Computed values

Calculations on a Si atom (bonded to 1 H at 1.43 Å and 3 N at 1.71 to 1.76 Å; bonded to the added H; 3.6 Å into the amorphous Si3N4 from the interface) at interstitial H (charge -1; 4.6 Å into the amorphous Si3N4 from the interface) in a stack of Si3N4-covered Si(001) with r²SCAN ΔSCF on HSE06 geometries (remark: atoms' shifts narrowly missed their lab check; one small model of the interface; the frozen core made Si's shifts 12% too large in test molecules) yield a core-level Si 2p binding-energy shift (relative to the same atom without the defect) of -1.33 eV.